Simulation summary

At the PBEsol on rescaled r2SCAN geometries level, (0001) cleavage through a layer of interstitial H in silicon carbide in P6_3mc (4H crystal, H sheet density 24.4 × 10¹⁴ cm⁻² (2 per primitive planar cell), no net cell charge, split between atomic layers 1.89 Å apart, exposing Si on one face and C on the other) (remark: not checked against measurements; the guests by themselves already part the crystal) shows a peak traction (in rigid separation, estimated at r2SCAN's peak opening) of 0.29 GPa and a relative change in the peak traction (from the pure crystal's, estimated at r2SCAN's peak opening) of -99.5 %.